Simulation summary

Within r²SCAN, Ir<sub>Ga</sub> in CuAu-type InGaAs<sub>2</sub> (+2 charge state, (001) monolayer superlattice of In and Ga planes approximating the largely random alloy) is found to have a mean Bader charge on 4 As atoms at 2.4 Å from the defect centre of -0.38 e, a mean Bader charge on 4 Ga atoms at 4.2 Å from the defect centre of 0.66 e and a mean Bader charge on 8 In atoms at 4.2 Å from the defect centre of 0.69 e.